DFT results

With r²SCAN ΔSCF on r²SCAN+rVV10 geometries, we obtain for a surface Ni atom (bonded to H and 5 Si, and to Ge of the adsorbate; 0.2 Å above the adsorbate-free surface's top heavy atom) beside reacted GeH4 (split into GeH3 (on Ni and Si) and H (on Si)) on clean (010)-oriented NiSi surface (Pnma convention, b shorter than a and c) (coverage 0.89 × 10¹⁴ cm⁻²) (remark: its lab check passed, but had no case like this; the thin slab distorts; the surface is metastable, as it has a lower form; other products may be lower) a Ni 2p3/2 BE shift from the substrate signal of -0.62 eV, a Ni 2p3/2 CLS in the initial-state approximation, relative to the substrate peak of -0.39 eV and a final-state relaxation term in BE(Ni 2p3/2) − BE(substrate Ni 2p3/2) of -0.23 eV.